orthorhombic ordered CuTe$_{0.25}$Se$_{0.75}$ [Pmn2$_{1}$, No. 31]; DFT (r2SCAN); formation energy -0.14 eV/atom
hexagonal GaPdO$_{2}$ [P6$_{3}$/mmc, No. 194]; DFT (r2SCAN); elastic constant (C11) 289 GPa; elastic constant (C12) 114 GPa; elastic constant (C13) 98.2 GPa; elastic constant (C33) 578 GPa; elastic constant (C44) 44.2 GPa
orthorhombic SnGaInLa [Pmmm, No. 47]; DFT (r2SCAN); states at the Fermi level per eV per atom of its element (Sn 5s) 0.058; states at the Fermi level per eV per atom of its element (Sn 5p) 0.35
tetragonal FeLiP [P4/nmm, No. 129]; DFT (r2SCAN); reflectance (450 nm) 45 %; reflectance (550 nm) 45 %; reflectance (633 nm) 44 %; reflectance (650 nm) 45 %